Computed values

We ran r2SCAN with HSE06 band edges on a Hf(Be) center in bromellite (BeO) (growth conditions chosen to minimise the dopant's formation energy, chemical potentials of -0.06 eV (Hf) and -0.28 eV (Be) referenced to the elements) (remark: not converged with the cell's size; not checked against measurements) and found that its defect formation energy of the +1 charge state for EF at the valence band edge is 1.08 eV, its defect formation energy of the 0 charge state for EF at the valence band edge is 8.01 eV, its defect formation energy of the -1 charge state for EF at the valence band edge is 15.96 eV and its defect formation energy of the -2 charge state for EF at the valence band edge is 24.46 eV.
We ran r2SCAN-D4//ωB97X-D3(BJ) on the gas-phase dissociative ionization e⁻ + MoCpMe → MoMe + Cp⁺ + 2 e⁻ (remark: not checked against measurements) and found that its 0 K thermochemical threshold energy is 11.17 eV.
When MoO2Cl2 adsorbed on a full inhibitor layer of pyridine (bound by pyridine → C5H4N* + H*; 3.8 per nm²), less one molecule per cell, on clean (001) surface of C54-type TiSi2 (1.57 nm² of surface per supercell) is calculated with r2SCAN+rVV10 (remark: not checked against measurements; the slab has a lower form), the adsorption energy for molecular (undissociated) adsorption, negative if favorable is -1.79 eV.
We ran B2GP-PLYP-D3(BJ)//ωB97X-D3(BJ) on gaseous NbF2Cl2 (name: dichlorodifluoroniobium) (remark: not checked against measurements; a ground state's spin is unsure) and found that its AEA is 1.89 eV and its vertical electron detachment energy of the anion is 2.49 eV.
We ran r2SCAN+rVV10 on the reaction C4H4N* + H2O → pyrrole + OH* at a full inhibitor layer of pyrrole (bound by pyrrole + OH* → C4H4N* + H2O; 3.3 per nm²) on amorphous HfO2 with 6.7 OH per nm² (1.19 nm² cell) (remark: one patch of a glass that a learned potential made) and found that its partial charge of the reacting Hf atom at the transition state from Bader analysis is 2.70 e, its partial charge of the reacting N atom at the transition state from Bader analysis is -1.36 e, its partial charge of the reacting O atom at the transition state from Bader analysis is -1.29 e and its partial charge of the reacting H atom at the transition state from Bader analysis is 0.61 e.
We ran r2SCAN on an O atom (neighbours Zn at 2.02 Å (which has 4 O), In at 2.08 Å (5 O), In at 2.33 Å (4 O), In at 2.36 Å (6 O); 4.62 Å from the defect) at an O vacancy holding one H (charge 0; as H on metal; the missing O was bonded to 3 In and 1 Zn; nearest metals Zn at 1.9 Å, In at 2.5 Å, Zn at 2.6 Å, In at 2.6 Å and In at 2.8 Å) in amorphous In-Ga-Zn oxide (In:Ga:Zn = 5:1:6) (remark: not checked against measurements; a learned potential made the glass; the structure isn't a minimum in HSE06; it may ionize in a larger cell; this form is never the stable one in HSE06) and found that its ¹⁷O a_iso is -78.0 MHz, its smallest-magnitude principal component of the oxygen-17 hyperfine interaction is -71.0 MHz, its intermediate-magnitude principal value of the ¹⁷O hyperfine tensor is -71.0 MHz and its principal ¹⁷O HFCC (largest in magnitude) is -91.0 MHz.
When a V(Si) center in 3C-SiC (No. 216) (3C polytype, charge -1, spin 3/2, about Td symmetry, nucleus: Si with 4 C at 1.88 to 1.89 Å, 4.65 Å from the atom with the most spin, mean of 12 alike) is calculated with DD-PBE0 on HSE06 geometries, the spin density integrated over the atom's Voronoi cell is 0.005 electrons.
We ran harmonic transition-state theory on rev-vdW-DF2 on *Al(CH3CH(CH2)CH3)3F → *Al(CH3CH(CH2)CH3)2F + *CH3CH(CH2)CH3 on IrAl(110) (Al/Ir termination) (remark: this method missed its lab check on barriers; a bond is so stretched that an adsorbate may be little more than its pieces; the barrier may be far too high, as the path may not begin at the reactant's lowest pose; the path may not begin at the reactant's pose) and found that its log10 k_fwd (s⁻¹) at 200 °C is 5.8, its log10 k_fwd (s⁻¹) at 300 °C is 7.2, its log10 k_fwd (s⁻¹) at 400 °C is 8.1 and its log10 of the reverse reaction rate per site in s⁻¹ at unit coverages and 300 °C is -3.3.
When the reaction Mo(PhMe)2(g) + 28/3 O3(g) → Mo(s) + 14 CO2(g) + 8 H2(g) is calculated with RPBE//rev-vdW-DF2 (remark: this method missed its lab check, putting depositions too far uphill), the reaction energy without zero-point or thermal corrections is -68.86 eV, the reaction free energy at 200 °C with each gas at 1 bar is -76.93 eV, the reaction free energy at 300 °C with each gas at 1 bar is -78.41 eV and the reaction free energy at 400 °C with each gas at 1 bar is -79.89 eV.
We ran PBE0-D3(BJ)//ωB97X-D3(BJ) on gaseous HCNH (name: iminomethyl radical) (remark: not checked against measurements) and found that its ionisation energy (vertical) is 9.02 eV and its vertical electron detachment energy of the anion is 0.69 eV.
When gaseous InMeF(dmp) (name: (3-dimethylaminopropyl)fluoro(methyl)indium) is calculated with ωB97M-V//ωB97X-D3(BJ), the contribution of carbon 2p atomic orbitals to the molecular orbital that loses an electron on vertical ionization is 68 %, the contribution of hydrogen 1s atomic orbitals to the molecular orbital that loses an electron on vertical ionization is 8 %, the contribution of indium 5p atomic orbitals to the molecular orbital that loses an electron on vertical ionization is 8 %, the contribution of fluorine 2p atomic orbitals to the molecular orbital that loses an electron on vertical ionization is 4 % and the r.m.s. radius of the orbital that loses an electron on vertical ionisation is 2.1 Å.
We ran r2SCAN+rVV10//rev-vdW-DF2 on CH2CHCHC* → CHCHCHC* + H* on the Al-terminated θ-CuAl2(001) surface (remark: not checked against measurements) and found that its ΔE_rxn (species adsorbed separately) is 0.62 eV.
When gaseous AsH(OH) (name: hydrido(hydroxo)arsenic) is calculated with ωB97M-V without VV10//ωB97X-D3(BJ), the magnitude of the dipole moment is 1.24 D.
We ran HSE06 on a C(Al) center in alpha-Al2O3 (charge +3, spin 1, about C1 symmetry, nucleus: O with 3 Al at 1.88 to 2.00 Å, with the most spin, mean of 2 alike) and found that its ¹⁷O HFC principal value Aii (lowest in magnitude) is 31.6 MHz, its intermediate-magnitude principal value of the ¹⁷O hyperfine tensor is 33.0 MHz, its ¹⁷O A-tensor eigenvalue of largest magnitude is -142 MHz and its core correction A1c to the ¹⁷O Fermi-contact hyperfine coupling is 49.3 MHz.
We ran r2SCAN on a Zn atom (neighbours O at 1.91, 1.93 and 2.03 Å; H at 1.60 Å; nearest metal Zn at 2.61 Å; 1.6 Å from the defect) at interstitial H (charge -1; as H on metal; nearest metals Zn at 1.6 Å, Zn at 1.6 Å, Zn at 2.6 Å, Zn at 2.8 Å and Zn at 3.5 Å) in amorphous gallium-zinc oxide (1:2 Ga:Zn) (remark: such values missed their lab check; a learned potential made the glass; usually not the lowest form at this charge; includes a lasting rearrangement of the glass) and found that its ⁶⁷Zn NMR quadrupolar coupling parameter C_Q is 25.6 MHz and its electric field gradient asymmetry parameter is 0.29.
When the I-transfer step from adsorbed IrI2 to the Ir(111) surface, IrI2* → IrI* + I* is calculated with harmonic transition-state theory on RPBE//rev-vdW-DF2, the log10 k_fwd (s⁻¹) at 200 °C is 9.0, the log10 k_fwd (s⁻¹) at 300 °C is 9.6, the log10 k_fwd (s⁻¹) at 400 °C is 10.0 and the log10 of the reverse reaction rate per site in s⁻¹ at unit coverages and 300 °C is 6.4.
When Al-doped, O-deficient tetragonal HfO2 (P42/nmc) with Al on 18.8% of cation sites and compensating vacancies on 4.69% of O sites (stress-free, Hf26Al6O61 SQS supercell, one configuration) is calculated with PBEsol (remark: not checked against measurements; the tetragonal cell is distorted, and is tetragonal only on average), the average ion-clamped dielectric constant ε∞ is 4.74.
We ran HSE06 ΔSCF on the mean line of the regular Al atoms inside the amorphous Al2O3 in a stack of Al2O3 on Ge(001) (remark: one small model of the interface) and found that its Al 2p binding energy relative to the Ge valence band maximum, calibrated to one experimental peak is 74.20 eV.
We ran HSE06 at r2SCAN's lattice on B on Si's site next to a vacancy of O in α-quartz SiO2 (P3221) (charge +1, C1 symmetry) and found that its average B–O bond length over 3 bonds to the defect B is 1.362 Å.
We ran RPBE on a vacancy on the Ta sublattice at the Si-terminated (211) surface of CuAl2-type Ta2Si (most stable of the surface-atom displacements tried in the original surface cell) (remark: not checked against measurements; a lower form of the defect may exist; uses lower magnetic states in which it wasn't relaxed; this form of the face wouldn't be stable in equilibrium) and found that its effective formation energy, measured from the perfectly stoichiometric bulk crystal at 300 °C is 1.26 eV.
We ran DD-RSH-CAM on a H(i) center in anatase (TiO2) (remark: this method missed its lab check on levels) and found that its zero-phonon energy for hole capture at a centre of charge 0 is 4.35 eV, its lattice reorganization energy λ (h⁺ capture, initial q = 0) is 0.91 eV, its mean phonon energy Eph for capture of a hole by the 0 charge state is 94 meV, its lower limit of the Huang-Rhys parameter for hole capture at q = 0 is 9.7, its classical barrier for nonradiative hole capture in charge state 0 is 3.28 eV and its vertical emission energy for radiative hole capture by the 0 state is 3.45 eV.
We ran r2SCAN-D4//ωB97X-D3(BJ) on gaseous ZrCp(NH2)2 (name: diamido(cyclopentadienyl)zirconium) (remark: not checked against measurements) and found that its ionisation energy (vertical) is 5.66 eV and its adiabatic ionisation potential (AIP) is 5.60 eV.
When the gas-phase dissociative electron attachment e⁻ + MoMeF3 → MoMeF2 + F⁻ is calculated with CCSD(T)//ωB97X-D3(BJ) (remark: not checked against measurements), the 0 K thermochemical threshold energy is 1.71 eV.
We ran r2SCAN + Boltzmann transport with electron-phonon scattering on Nb2GaC MAX phase (P63/mmc) (remark: this method missed its lab check) and found that its phonon-limited electrical resistivity along a at 295 K is 18.6 μΩ·cm, its phonon-limited electrical resistivity along c at 295 K is 51.4 μΩ·cm, its phonon-limited ρ (295 K, from direction-averaged σ) is 23.7 μΩ·cm and its electron mean free path at 295 K, ρλ/ρph is 5.44 nm.